[PBE+D3(BJ)] NbWMo2S8 in P-6m2, at 1.5 GPa: ΔV/V = -2.571 %